Simulation summary

GeSi3O8 (P2/m), neutral Si-on-Ge antisite, 48-atom cell, from the pure elements / TPSS (remark: doubtful: it includes the strain energy of another functional's geometry) / defect formation energy: -3.3 eV